Simulation summary

Calculations on Ru4Ge3Si (R3) with r²SCAN yield an a-axis lattice constant of 6.849 angstrom, a c-axis length of 8.278 angstrom, a density of 9.632 g cm⁻³ and an average distance from each atom to its closest neighbor of 2.425 angstrom. Calculations on HfSi3C2Ge2 (P3m1) with rev-vdW-DF2 yield a ΔEf of 0.1 eV/atom. With SevenNet-l3i5 (machine-learned potential), we obtain for MnCoS (P4/nmm) an energy relative to the F-43m ordering of 48.76 meV/atom. With TPSS, we obtain for PbTi2SnO6 (P4/mmm) (remark: doubtful) a CBM effective mass of 0.66 m_e. Calculations on BrF3 (Cmc21) ([001] axis strained uniaxially by +1%) with PET-OMat-S+D3(BJ) (machine-learned potential) (remark: doubtful: it relaxed to a cell whose proportions differ from the given one's by over 8%) yield a total energy per atom referenced to zero strain of 0.067 meV/atom and a tension-positive uniaxial stress of 0.182 GPa. Calculations on CoPt3Ni2 (C2/m) (under biaxial strain of +0.75% in the (001) plane) with GGA-PBEsol yield an a-axis lattice constant of 8.615 angstrom, a unit cell dimension b of 2.694 angstrom, a c-axis length of 7.430 angstrom, a density of 16.06 g cm⁻³, an average distance from each atom to its closest neighbor of 2.611 angstrom and a minimum first-shell distance around Pt of 2.607 angstrom. Calculations on ZnIn2Se4 (Ama2) with GGA-PBE (remark: doubtful: it includes the strain energy of another functional's geometry) yield a ΔEf of -0.6 eV/atom. With GFN1-xTB (tight binding), we obtain for Pb3SnSeTe3 (P4/mmm) ([110] axis strained uniaxially by +1%) a total energy per atom referenced to zero strain of 2.653 meV/atom and a tension-positive uniaxial stress of 3.017 GPa.